LDA run on BeZnSnGeP4 [I-4] (remark: doubtful: it includes the strain energy of another functional's geometry) finished: energy of mixing from Be2SnGeP4 and Zn2SnGeP4 in the I-4 structure = 16.26 meV/atom